Calculations on one He atom on free-standing monolayer h-BN with a six-atom hole (one ring) whose 6 rim atoms each carry one H with r2SCAN+rVV10 (remark: r2SCAN+rVV10 missed its lab check on the few such cases measured) yield an energy relative to the free gas (at the transition state for passing through) of 0.49 eV, an adsorption energy (in its physisorption well, negative if bound) of -0.012 eV and a barrier to pass through the sheet from its physisorption well of 0.50 eV.

With r2SCAN+rVV10, we obtain for a SrTiO3/BaZrO3 superlattice (perovskite structure, (001) orientation) (1 cation layers alternating with 1, unstressed Pc phase) (remark: not checked against measurements) a mean bond length of Zr of 2.085 Å, a shortest bond of Zr of 2.060 Å, an effective coordination number of Zr of 6, a largest displacement of Zr from its ideal site of 0.05 Å and a largest displacement of O from its ideal site of 0.43 Å.

Calculations on the gas-phase reaction [Ga(SiH3)3]2 → 2 Ga(SiH3)3 with a collision-limit estimate on r2SCAN-D4//PBE0-D3(BJ) (remark: not checked against measurements) yield a log10 of an upper bound on the high-pressure rate constant in s⁻¹ (200 °C) of 9.4, a log10 of an upper bound on the high-pressure rate constant in s⁻¹ (300 °C) of 11.5 and a log10 of an upper bound on the high-pressure rate constant in s⁻¹ (400 °C) of 12.9.

Calculations on La-doped polar orthorhombic Hf0.5Zr0.5O2 (Pca2₁) with La on 12.5% of cation sites and charge-compensating vacancies on 3.12% of O sites (zero stress, single Hf14Zr14La4O62 SQS, homogeneous polarization switching via Pbcm, O ions crossing the cation planes) with r2SCAN+rVV10 (remark: includes an atom's hop to another site) yield a volume per cation site (at the transition state) of 34.57 Å³ and a theoretical band gap (at the transition state) of 3.33 eV.

Calculations on the band of the scissor of CH2 bonded to C and N (mixed with the antisymmetric deformation of CH3 bonded to N; 2 modes per cell) at the reacting site after the step N-H* + Hf(NEtMe)4 → N-Hf(NEtMe)3* + HNEtMe on β-Si3N4(0001) with 6.0 NH2 and 6.0 NH per nm² (1.5 nm² cell) with r2SCAN+rVV10 (remark: such values missed their lab check in r2SCAN+rVV10; the product may have lower forms) yield a harmonic wavenumber (intensity-weighted mean) of 1457 cm-1 and a harmonic wavenumber with D in place of H of 1051 cm-1.

Calculations on a polar o-phase (Pca21) Hf0.5Zr0.5O2 (001) film with 6 layers of metal ions and vacuum on both sides (polar axis c, Hf and Zr in alternate planes, 1×2 cell, with 2 × (OH⁻ added on the positive face and H⁺ added on the negative face), doped with 1 Sr for Hf and 1 O vacancy per 53 Å² cell, dopants in the outermost cation layer at the polarization's positive face) with r2SCAN on r2SCAN+rVV10 geometries (remark: not checked against measurements; includes a lasting rearrangement of the host) yield a solution energy (taking up rock-salt SrO and giving off monoclinic HfO2) of -1.293 eV per Sr.

Calculations on migration of the S interstitial in cubic Al3Sc (Pm-3m, No. 221) (highest-energy TS for 3D migration, S coordination: 3 Al + 2 Sc) with r2SCAN yield a vibrational energy ħω of S in the fixed host (lower of two modes across the path) of 38 meV and a vibrational energy ħω of S in the fixed host (higher of two modes across the path) of 59 meV.

With HSE06 on r2SCAN geometries, we obtain for an O atom (bonded to 2 Ga and 1 Zn; 3.17 Å from the defect) at an O vacancy holding two H (charge +2; as one H on metal and a hydroxyl; the missing O was bonded to 1 In, 1 Ga and 1 Zn; nearest metals Ga at 1.8 Å, In at 2.1 Å, Zn at 2.6 Å, Ga at 3.1 Å and Zn at 3.8 Å) in amorphous InGaZnO4 of low density (4.75 g/cm³) (remark: such values missed their lab check; a learned potential made the glass) a quadrupole coupling C_Q of ¹⁷O of 5.05 MHz.

Calculations on COOH on Cl-precovered Mo(110) (5.3 Cl/nm²) (1.12 nm² surface supercell) with rev-vdW-DF2 yield a net Bader charge on the adsorbate of -1.00 e, a work function change on adsorption of -0.18 eV and a highest harmonic wavenumber of the adsorbate of 3536 cm-1.

With ωB97X-D3(BJ), we obtain for gaseous ZnMe(nBu)⁺ (doublet, cation of: butyl(methyl)zinc) a zero-point energy of 4.239 eV.

Calculations on the recoil ejection of F from the surface of fluorinated monoclinic ZrO2(001), with 7.5 bridging F per nm² (one trajectory with 8.43 eV imparted along the outward normal to the topmost atom, F, held to the surface by 2 F-Zr bonds, 1.07 nm² surface cell at 0 K) with r2SCAN molecular dynamics (remark: the fragment may still share charge with the slab where its flight was stopped) yield a greatest force pulling the F back of 3.22 eV/Å, a rise of the F at the greatest force of 0.80 Å, an angle of its flight from the normal (as the F comes clear) of 8 degrees, a kinetic energy of its lateral motion (as the F comes clear) of 0.04 eV, a kinetic energy of the slab (as the F comes clear) of 0.39 eV and a largest displacement in the slab (as the F comes clear) of 0.41 Å.

With r2SCAN+rVV10, we obtain for ZnMe2 adsorbed on hydroxylated wurtzite ZnO(0001), with 5.6 bridging OH per nm² (coverage 0.92 per nm², reacted: split into ZnCH3 (on O) and CH3 (on Zn), 1 Zn-C bond opened) (remark: not checked against measurements; the slab has an unscreened polarization field; other products may be lower) a reactive adsorption energy from the gas (negative if exothermic) of -1.67 eV.